Formula; Case; Functional; Remark; Cu-Cu bond length (min) [Å]; Longest Cu–Cu bond length [Å]; Cu–O bond length to the adsorbate [Å]
uncovered (100) face of copper; "surface Cu atom (bonded to 8 Cu, and to O of the adsorbate; level with the adsorbate-free surface's top heavy atom; one of 4 alike) beside the adsorbed product of the step H2O → OH* + H* (H2O dissociates at a bond to H), adsorbate coverage of 0.99 per nm²"; r²SCAN+rVV10; the product may have lower forms; 2.45; 2.59; 2.14